Simulation summary

[GGA-PBEsol] MgRh2Ni (I-4m2), (1 0 0) facet, 7.5 Å film: specific surface energy = 1.96 J/m^2
[HSE] LaCN2F (P21/m), (110) surface, 9.4 Å film: specific surface energy = 0.49 J/m^2
[HISS] Zn2Al7 (P-31m), (10-10) facet, 8.5 Å film (remark: doubtful: it includes the strain energy of another functional's geometry): specific surface energy = 0.94 J/m^2
[GGA-PBEsol] Sc3AuAl2 (P4/mmm), (1 1 0) facet, 7.2 Å film: specific surface energy = 1.43 J/m^2